First-principles data

bare Mo(110), ordered monolayer of the amine C6H7N (R-NH2 → RNH2*, R = phenyl) by BEEF-vdW on rev-vdW-DF2 geometries (remark: not checked against measurements; a small difference, which magnifies errors; at one density or more, a ring has leant over, and binds through its carbons) -> grafting energy per additional molecule between grafting densities of 3.58 and 4.09 nm⁻² (negative = favourable) -1.5 eV
H/Ge(111) (1 ML, on-top sites), ordered monolayer of the alkene C20H40 (Ge-H* + R-CH=CH2 → Ge-CH2CH2R*, R = octadecyl) by r²SCAN+rVV10 on rev-vdW-DF2 geometries (remark: not checked against measurements; a small difference, which magnifies errors) -> grafting energy per additional molecule between grafting densities of 3.61 and 4.81 nm⁻² (negative = favourable) -3.1 eV